Crystal, Space group, System, Theory, Remark, Result
gaseous AsOI2, -, name: diiodooxoarsenic, r2SCAN-D4//ωB97X-D3(BJ), "not checked against measurements; probably a little low, as the bonds to iodine come out too short", vertical electron affinity (VEA) 3.37 eV; vertical detachment energy (VDE) of the anion 4.04 eV
fluorinated m-HfO2(-111) with 18.3 F/nm², -, "reaction Hf* + CH3CN(g) → Hf(CH3CN)* at a top Hf atom (originally bonded to already come out onto the surface, 6.3 Å from its site, and has 6 F), with surface reconstruction, 1.31 nm² surface cell", r2SCAN+rVV10, "not checked against measurements; the surface has many rebuilt forms, and lower ones may exist; the surface is metastable, as it has a lower form", ΔE_uptake of the ligand -1.37 eV
"one indium atom on an unsupported 1T-ZrS2 monolayer with two sulfur vacancies, one on each side, at the closest possible distance", -, "adsorbed state, 46-atom supercell of the sheet", r2SCAN+rVV10, the spin state depends on the k-mesh, HOMO energy relative to the vacuum level on the atom's side -5.03 eV; E_LUMO − E_vac (atom side) -4.90 eV
amorphous InGaZnO_x (In/Ga/Zn molar ratio 1/1/2), -, "O atom (bonded to 1 In, 1 Ga and 2 Zn at 2.06 to 2.14 Å), quenched, defect-free, sample ID 3", r²SCAN, such values missed their lab check; a learned potential made the glass, ¹⁷O C_Q 1.68 MHz; EFG asymmetry parameter η 0.65
MgO, Fm-3m, "N on O's site next to Na on Mg's site, charge +3, C1 symmetry", RPBE at r2SCAN's lattice, -, ⟨d(N–O)⟩ over 2 O neighbors of the defect N 1.417 Å
nitrided GeO2 on Ge(001), -, mean line of the regular Ge atoms inside the amorphous GeO2 in a stack, HSE06 ΔSCF, one small model of the interface; includes this model's interface dipole, Ge 2p CLS vs. mean BE inside the Ge 2.38 eV
"K adatom on a free-standing 1H-MoS2 monolayer with two neighbouring V_S2 column vacancies, top and bottom S missing in each", -, TS for passing through the sheet, r2SCAN+rVV10, -, atom-to-midplane distance of the sheet 0.00 Å; q_Bader(K) 0.62 e; Hirshfeld moment on K 0.06 μ_B; total spin magnetic moment 1 μ_B; nearest-neighbour K–Mo distance 2.34 Å; nearest-neighbour K–S distance 2.95 Å
Cu, "Fm-3m, #225", "solute element Si at the (111)-oriented free surface, stepped (557) surface, no reconstruction, 12.4 Å wide terraces, close-packed A steps decorated with one Si adatom every 7.6 Å", GGA-PBEsol, converged only to about 0.04 eV, change in work function (Φ − Φ_clean) 0.14 eV
gaseous ethyldimethylamine (NEtMe2), -, "C atom (bonded to 3 H and C), in the isolated-molecule limit", HSE06 ΔSCF on r2SCAN+rVV10 geometries, -, binding energy Eb of the carbon 1s level with respect to the vacuum level on a scale anchored to one measured peak 290.51 eV; carbon 1s core-electron binding energy shift (ΔCEBE) from C bonded to 4 H in gaseous CH4 -0.33 eV
isolated neutral Al–Nb atom pair, -, "zero of energy at infinitely separated atoms, lowest electronic state obtained", scalar-relativistic Hartree-Fock, not checked against measurements, E_int at R = 0.2 Å 9924.4 eV; E_int at R = 0.25 Å 6103.9 eV; E_int at R = 0.3 Å 3977.9 eV; E_int at R = 0.35 Å 2738.1 eV; E_int at R = 0.4 Å 1972.4 eV; E_int at R = 0.45 Å 1454.8 eV
ZB InP, -, "Sb substitutional on In, neutral point defects, number density 1·10²⁰ cm⁻³", PBEsol (partly with r2SCAN force constants) + T-matrix and Boltzmann transport, "the same calculation in r2SCAN missed its lab check; from a small supercell, whose images affect the defect strongly; the force constants are rough", phonon thermal conductivity at 300 K with the defect's mass mismatch but unchanged force constants 50.3 W/mK; phonon thermal conductivity at 300 K with defect-induced force-constant changes but no mass difference 15.3 W/mK
ZrO2, "P42/nmc, #137", "tetragonal structure, in shear on (010) along [001], other stresses relaxed", r²SCAN, not checked against measurements, engineering shear strain γ at the ideal shear strength 5.2 %
second intermediate in the aqueous cleavage of the Ge-N bond of Ge(OH)3-NHGeH3 (a cluster model of germanium oxynitride) by HF2⁻, -, "3 further explicit waters, etchant at 1 mol/L, associative path; at this point: adduct", ωB97M-V/SMD//B3LYP-D4, -, Ge(central)–N(leaving) Wiberg index 0.44; partial charge on the central Ge from IAO population analysis 1.72 e; q_IAO(leaving N) -0.85 e
CH3CH(CH)NC(CH3)NCH(CH3)CH3* → CH3CH(CH)NC(CH3)NCH(CH2)CH3* + H* on Co(0001), -, -, r2SCAN+rVV10//rev-vdW-DF2, the same calculation in rev-vdW-DF2 missed its lab check; its magnetic state may differ from rev-vdW-DF2's, energy barrier for the surface reaction from the adsorbed initial state 0.92 eV
amorphous InGaZnO_x (In/Ga/Zn molar ratio 3/1/1), -, "O atom (bonded to 2 In and 1 Ga; to 2 In and 2 Ga without the defect; 3.57 Å from the defect) at interstitial H (charge +1; as a hydroxyl; nearest metals In at 2.5 Å, In at 2.8 Å, In at 2.9 Å, In at 3.1 Å and In at 3.1 Å)", r²SCAN, such values missed their lab check; a learned potential made the glass, ¹⁷O C_Q 4.64 MHz; EFG asymmetry parameter η 0.51
"CF4 adsorbed on bare Si0.5Ge0.5(100), with buckled dimers (p(2×2))", -, "coverage 0.82 per nm², intact", RPBE-D3//r2SCAN+rVV10, the same calculation in r2SCAN+rVV10 missed its lab check; one random arrangement of the alloy, Ead (negative values indicate attraction to the surface) -0.11 eV
the aqueous cleavage of the Ga-O bond of Ga(OH)2(H2O)-OGa(OH)2(H2O) (a cluster model of Ga2O3) by F⁻, -, "3 further explicit waters, etchant at 1 mol/L, a path on which the metal first binds the new group", ωB97M-V/SMD//B3LYP-D4, "this method missed its lab check; the change with temperature is unreliable; the metal has fewer neighbors than in many solids, so may react far more easily than its film; the metal may hold too few waters; ωB97M-V's barriers on metals are below measured ones; forms with a further bridge, which can be much lower, were left out", Gibbs energy of activation at 80 °C taken as the largest increase from the reactants or any preceding minimum 43.2 kJ mol⁻¹; base-10 logarithm of the per-bond Eyring rate in s⁻¹ at 80 °C and an etchant concentration of 1 mol L⁻¹ 6.5
4H-SiC, P63mc, "C on Si's site next to a vacancy of Si, 4H polytype, charge -2, spin 1, on the hexagonal site of Si and the quasi-cubic site of Si, about C1 symmetry, nucleus: Si with 4 C at 1.82 to 1.91 Å, 3.78 Å from the atom with the most spin", r2SCAN on HSE06 geometries, -, site spin magnetisation (Voronoi-cell integration) 0.003 electrons
"antipolar orthorhombic (Pbca) HfO2 with Al on 6.25% of the cation sites and compensating vacancies on 1.56% of the O sites, with the dopants filling adjacent cation planes in turn, normal to the polar phase's c axis", -, "stress-free, Hf30Al2O63 cell", r2SCAN+rVV10, -, V/N_cation 32.51 Å³
"nitrogen incorporated in place of oxygen in an amorphous oxide of In, Ga and Zn in the atomic ratio 2:1:3", -, "site: O, original neighbors: In 2.05 Å, Zn 2.16 Å, In 2.28 Å, In 2.29 Å", DD-PBE0, "a learned potential made the glass; not checked against measurements, and a related check on crystals missed; a single hole may be bound too weakly; one site in one model", effective correlation energy U_eff -0.29 eV
"(Y, Nb) co-doped monoclinic ZrO2 (P21/c) with 12.5% Y and 12.5% Nb on the cation sites", -, "zero external stress, random alloy modelled by one Zr24Y4Nb4O64 SQS", r2SCAN+rVV10, not checked against measurements, average high-frequency dielectric constant ε∞ 4.98
SiOH on Ru/Si-terminated RuSi(110) (CsCl prototype), -, -, r2SCAN+rVV10//rev-vdW-DF2, the same calculation in rev-vdW-DF2 missed its lab check, "formation energy relative to H2O(g), SiH4(g) and H2(g) -1.60 eV"
Ir substituting for one Si atom in the top layer of the Ni/Si-terminated NiSi(111) surface, -, "cell edges b₀ < a₀ < c₀, Ir sits off the site in the optimized structure", rev-vdW-DF2, a host atom moved far off its site, h_Ir above the clean-surface top atomic plane -0.68 Å; off-site relaxation distance of iridium 1.01 Å; shortest d(Ir–Si) 2.29 Å; shortest d(Ir–Ni) 2.56 Å; q_Bader(Ir) -1.15 e; maximum displacement of the host atoms 1.50 Å
"NH2/H-terminated Si(100)-(2×1) (one of each per dimer, all NH2 on the same side of the dimer row)", -, "Si atom (bonded to H and 3 Cl, and to N of the surface) of intact adsorbed SiHCl3, at a coverage of 0.85/nm²", HSE06 ΔSCF on r2SCAN+rVV10 geometries, not checked against measurements, ΔEb(Si 2p3/2) relative to the Si site with bonds to H and 3 Cl in an isolated SiHCl3 molecule -2.82 eV